DFT results

* initially bare 4H-SiC(11-20) after adsorption of 14.9 Cl per nm², surface area of 1.07 nm² per cell: HSE06//r2SCAN+rVV10 (remark: a rebuilt layer, which a real surface needn't reach; r2SCAN+rVV10 missed its lab check on level shifts) E_vac(modified) − E_vac(unmodified), each relative to the potential deep in the slab 0.89 eV